Calculated properties

Mg₃NH₃ [Pm3̄m, cubic] was studied in PET-MAD-S 1.6 (machine-learned potential), where its formation energy equals -0.5 eV/atom.